DFT results

Calculations on a BaAu₂Cd₃(001) slab [C2/m] with r²SCAN yield a work function φ of 3.73 eV.
Calculations on a Mg₂IrCu₃(10-11) slab [R-3m] with r²SCAN yield a work function φ of 3.57 eV.
Calculations on an AsTeSe₃(113) slab [P2₁/m] with r²SCAN+rVV10 yield a work function φ of 4.93 eV.
With r²SCAN, we obtain for a Sr₃Hg₂(111) slab [P4/mbm] a work function φ of 2.90 eV.